Calculated properties

r2SCAN+rVV10 predicts that the band of the Si-O stretch of OH bonded to Si (mixed with the bend of OH bonded to Si; motion of the slab's own bonds; the higher in wavenumber of 2 such; 2 modes per cell) at the reacting site after the step O-H* + SiMe3(OMe) → O-SiMe2(OMe)* + CH4 on α-cristobalite SiO2(101) with a single-silanol density of 4.9 nm⁻² (1.6 nm² per periodic cell) (remark: such values missed their lab check in r2SCAN+rVV10; the product may have lower forms) has a harmonic wavenumber of the lowest mode in the band of 973 cm-1, a harmonic frequency ω of the band's highest-frequency mode of 1002 cm-1, a vibrational wavenumber (harmonic, probing field normal to the surface) of 973 cm-1 and a ν̃_harm for in-plane polarised light of 983 cm-1.